Crystal	Space group	Method	Energy of mixing from Ga4PAs2Sb and In4PAs2Sb in the Pm structure [meV/atom]
InGa3PAs2Sb	Pm	PBEsol	42.77